[PBEsol ΔSCF on r²SCAN+rVV10 geometries] clean (1̄11)-oriented monoclinic ZrO₂ surface, O atom (bonded to O, and to O of the surface) of intact adsorbed O3, coverage 0.75 per nm² (remark: its lab check passed, but had no case like this; less sure, as electrons probably drifted into a level that the hole pulls down): core-level O 1s binding energy (from the vacuum level of the adsorbate-free surface, calibrated to one measured line) = 539.92 eV, core-level O 1s binding-energy shift (relative to the substrate's own line) = 4.58 eV
[PBEsol ΔSCF on r²SCAN+rVV10 geometries] SiO₂(101) (α-cristobalite, single SiOH: 4.9 nm⁻²), O atom (in C2CoNO3; bonded to N; accepting an H bond from O) of the adsorbed product of the step Co(CO)3(NO) → Co(CO)2(NO)* + CO, coverage 0.61 per nm² (remark: its lab check passed, but had no case like this; the product may have lower forms): core-level O 1s binding energy (from the vacuum level of the adsorbate-free surface, calibrated to one measured line) = 539.14 eV, core-level O 1s binding-energy shift (relative to the substrate's own line) = 1.20 eV
[PBEsol ΔSCF on r²SCAN+rVV10 geometries] clean (001)-oriented monoclinic HfO₂ surface, surface O atom (bonded to 2 Hf, and to N of the adsorbate; 0.3 Å below the adsorbate-free surface's top heavy atom) beside intact adsorbed N2O, coverage 0.95 per nm² (remark: its lab check passed, but had no case like this; the surface is metastable, as it has a lower form): core-level O 1s binding energy (from the vacuum level of the adsorbate-free surface, calibrated to one measured line) = 538.13 eV, core-level O 1s binding-energy shift (relative to the substrate's own line) = 1.95 eV
[PBEsol ΔSCF on r²SCAN+rVV10 geometries] hydroxylated (0001) slab of wurtzite ZnO (bridging OH: 5.6 nm⁻²), O atom (in HOZn; bonded to H and Zn, and to Zn of the surface) of the adsorbed product of the step O-ZnMe* + H2O → O-Zn(OH)* + CH4 (earlier: ZnMe2 binds at O-H and loses Me as CH4), coverage 0.92 per nm² (remark: its lab check passed, but had no case like this; the slab has an unscreened polarization field; the slab's own field lowers the top's lines by roughly 0.2 eV against the substrate's; the product may have lower forms): core-level O 1s binding energy (from the vacuum level of the adsorbate-free surface, calibrated to one measured line) = 534.72 eV, core-level O 1s binding-energy shift (relative to the substrate's own line) = 1.20 eV
[HSE06 ΔSCF on r²SCAN+rVV10 geometries] hydroxylated alpha-phase Al₂O₃ (0001) with 15.3 × 10¹⁴ bridging OH groups per cm², O atom (in a molecule with no bond to the surface; bonded to C; accepting 2 H bonds from O) of intact adsorbed tBuCOOH, coverage 0.73 per nm²: core-level O 1s binding energy (from the vacuum level of the adsorbate-free surface, calibrated to one measured line) = 536.36 eV, core-level O 1s binding-energy shift (relative to the substrate's own line) = 2.20 eV